BaSiN$_{2}$ in C2/c | r²SCAN | formation energy -1.23 eV per atom
Pb2SeBr2 in Pnma | r²SCAN+rVV10 | formation energy -0.86 eV per atom
NaLi$_{2}$As in I$\bar{4}$m2 | r²SCAN | formation energy -0.68 eV per atom
InTiTaO$_{6}$ in P4$_{2}$nm | r²SCAN | formation energy -2.82 eV per atom
SrTeO$_{3}$ in Ama2 | BEEF-vdW | formation energy -1.97 eV per atom
Li2SrMg2Pt in P-3m1 | PBEsol | formation energy -0.37 eV per atom
PdB in Cmcm | r²SCAN | formation energy -0.02 eV per atom
Rb$_{3}$P$_{4}$F$_{3}$ in P2/m | r²SCAN+rVV10 | formation energy -1.69 eV per atom